{"formula": "RhNiCuSn", "sg": "F-43m", "case": "on the lattice of RhNiCuGa", "xc": "AM05", "average band velocity magnitude at E_F [10⁵ m/s]": 4.997}
{"formula": "Ti2CS", "sg": "#160", "case": "on the lattice of Hf2CS", "xc": "DFT-HSE06", "average band velocity magnitude at E_F [10⁵ m/s]": 3.211}
{"formula": "PdCa2", "sg": "#139", "xc": "TM", "average band velocity magnitude at E_F [10⁵ m/s]": 4.742}
{"formula": "SnAu2Mg", "sg": "#123", "xc": "PBEsol+SOC", "remark": "doubtful", "average band velocity magnitude at E_F [10⁵ m/s]": 10.87}
{"formula": "Zr2TiAu", "sg": "P4/mmm", "case": "+1.6% biaxial strain in the (100) plane", "xc": "MS2", "remark": "doubtful", "average band velocity magnitude at E_F [10⁵ m/s]": 2.410}
{"formula": "Zr2Sc", "sg": "#139", "xc": "DFT-r2SCAN", "remark": "doubtful", "average band velocity magnitude at E_F [10⁵ m/s]": 2.440}
{"formula": "ZnTi", "sg": "#129", "case": "on the lattice of TiAg", "xc": "rMS-RPBEl", "remark": "doubtful", "average band velocity magnitude at E_F [10⁵ m/s]": 2.668}
{"formula": "Sn2AsTe", "sg": "#166", "xc": "DFT-HSE06", "remark": "doubtful", "average band velocity magnitude at E_F [10⁵ m/s]": 7.990}
{"formula": "GaAu2Zr", "sg": "#225", "xc": "rev-vdW-DF2", "remark": "doubtful", "average band velocity magnitude at E_F [10⁵ m/s]": 7.192}
{"formula": "ZnAgPt2", "sg": "#123", "case": "at 6 GPa", "xc": "r2SCAN+rVV10", "remark": "doubtful", "average band velocity magnitude at E_F [10⁵ m/s]": 10.24}
{"formula": "beta-ZrSi", "sg": "#63", "xc": "DFT-r2SCAN", "remark": "doubtful", "average band velocity magnitude at E_F [10⁵ m/s]": 5.014}
{"formula": "SnAgBa", "sg": "#187", "xc": "DFT (LDA)", "average band velocity magnitude at E_F [10⁵ m/s]": 5.528}